First-principles data

crystal & symmetry & system & method & result \\
\hline
HfMoWTiO8 & Pmmm & - & DFT-PBE & computed band gap 0.0 eV \\
RbLaTiO4 & I4mm & point defect N_O (5-fold site), 1 of 20 replaced & DFT-PBEsol & substitution energy 5.8 eV \\
PbHgSeTe & P63mc & - & HSEsol & computed band gap 0.9 eV \\
wilkmanite (Ni3Se4) & C2/m & (001) facet, film thickness 15.8 Å & SevenNet-l3i5 (machine-learned potential) & surface energy γ 0.7 J m-2 \\